Calculated properties

an O vacancy near the a-Al2O3/monolayer-MoS2 interface (6.2 Å into the amorphous Al2O3 from interface 1, total charge 0, reaction: the O vacancy + H2 → 2 H on its cations) was studied in HISS (remark: one path at one site in one model; may include a change elsewhere in the stack; more than one step, with one saddle converged; not checked against measurements), where its ETS − E(site⁰) − E(H2, gas) equals 0.98 eV.

a regular Si-N bond near the interface of Si2N2O on Si(001) (2.2 Å into the amorphous Si2N2O from interface 1, total charge 0, reaction: Si-N + H2 → Si-H + H-N) was studied in HISS (remark: one path at one site in one model; the top is that of the reactants' approach, before the bond breaks; not checked against measurements), where its ETS − E(site⁰) − E(H2, gas) equals 1.64 eV.

O vacancy near the amorphous HfO2/amorphous SiO2 interface (model 2) (5.4 Å into the amorphous HfO2 from interface 1, total charge 0, reaction: among the atoms of the O vacancy + H2, a step that breaks Hf-H, Hf-H, Hf-H and Hf-O and forms Hf-H, Hf-H, Hf-O, Hf-H and Hf-O) was studied in DFT (r2SCAN) (remark: one path at one site in one model; a more direct path may be much lower; not checked against measurements), where its ETS − E(site⁰) − E(H2, gas) equals -0.42 eV.

a regular Al-O bond near the interface of orthorhombic HfO2(100) on amorphous Al2O3 (1.1 Å into the amorphous Al2O3 from interface 1, total charge 0, reaction: Al-O + H2 → Al-H + H-O) was studied in HISS (remark: one path at one site in one model; an end point may not be fully relaxed; may include a change elsewhere in the stack; r2SCAN's zero-point terms may not suit the hybrids; not checked against measurements), where its ETS − E(site⁰) − E(H2, gas) equals 2.66 eV.